Calculated properties

Within r²SCAN+rVV10 with HSE06 band edges, a substitutional Nb impurity at the W site in tungstenite (tungsten disulfide) in P6_3/mmc (in the growth that favours it most, with chemical potentials relative to the elements of -3.17 eV for Nb and -2.24 eV for W) (remark: not checked against measurements) is found to have a defect formation energy at the valence band maximum (q = -1) of 0.20 eV and a formation energy ΔEf with the Fermi level at the center of the bandgap of -0.59 eV. Within r²SCAN with HSE06 band edges, a substitutional Zn impurity at the Zr site in monoclinic zirconia (in the growth that favours it most, with chemical potentials relative to the elements of -2.18 eV for Zn and -9.04 eV for Zr) (remark: not checked against measurements) is found to have a defect formation energy at the valence band maximum (q = 0) of 3.64 eV, a defect formation energy at the valence band maximum (q = -2) of 6.18 eV and a formation energy ΔEf with the Fermi level at the center of the bandgap of 0.98 eV. Within r²SCAN+rVV10 with HSE06 band edges, a substitutional Si impurity at the Se site in cristobalite-like germanium diselenide in I-42d (in the growth that favours it most, with chemical potentials relative to the elements of -0.67 eV for Si and -0.42 eV for Se) (remark: not checked against measurements) is found to have a defect formation energy at the valence band maximum (q = +2) of 1.50 eV, a defect formation energy at the valence band maximum (q = +1) of 2.02 eV, a defect formation energy at the valence band maximum (q = 0) of 2.58 eV, a defect formation energy at the valence band maximum (q = -1) of 4.01 eV, a defect formation energy at the valence band maximum (q = -2) of 5.48 eV and a formation energy ΔEf with the Fermi level at the center of the bandgap of 2.58 eV. Substitutional Ag in germanium (in the growth that favours it most, with chemical potentials relative to the elements of 0 eV for Ag and 0 eV for Ge) was studied in r²SCAN with HSE06 band edges (remark: an unsure finite-size correction; not checked against measurements), where its defect formation energy at the valence band maximum (q = +1) equals 1.93 eV, its defect formation energy at the valence band maximum (q = 0) equals 2.01 eV, its defect formation energy at the valence band maximum (q = -1) equals 2.36 eV, its defect formation energy at the valence band maximum (q = -2) equals 3.02 eV and its formation energy ΔEf with the Fermi level at the center of the bandgap equals 1.98 eV. A substitutional Hf impurity at the As site in arsenic triselenide in C2/m (on the 4i site with 6 Se neighbours at a mean 2.68 Å, in the growth that favours it most, with chemical potentials relative to the elements of -4.22 eV for Hf and 0 eV for As) was studied in r²SCAN+rVV10 with HSE06 band edges (remark: not checked against measurements), where its defect formation energy at the valence band maximum (q = +1) equals -0.15 eV, its defect formation energy at the valence band maximum (q = -1) equals 1.44 eV and its formation energy ΔEf with the Fermi level at the center of the bandgap equals 0.38 eV. The Mo interstitial in rutile titanium dioxide in P4_2/mnm (in the growth that favours it most, with chemical potentials relative to the elements of 0 eV for Mo) was studied in r²SCAN with HSE06 band edges (remark: a lower state may be missing; the guest may have taken a host atom's site; an unsure finite-size correction; not checked against measurements), where its defect formation energy at the valence band maximum (q = +5) equals -11.24 eV. The F interstitial in hexagonal lanthanum oxide (in the growth that favours it most, with chemical potentials relative to the elements of -3.82 eV for F) was studied in r²SCAN with HSE06 band edges (remark: a lower state may be missing; not checked against measurements), where its defect formation energy at the valence band maximum (q = -1) equals 3.01 eV and its formation energy ΔEf with the Fermi level at the center of the bandgap equals 0.37 eV. Within r²SCAN with HSE06 band edges + a polaron self-interaction correction, the Zn interstitial in HZO in Cmmm (in the growth that favours it most, with chemical potentials relative to the elements of 0 eV for Zn) (remark: a lower state may be missing; not checked against measurements) is found to have a defect formation energy at the valence band maximum (q = +1) of -0.03 eV.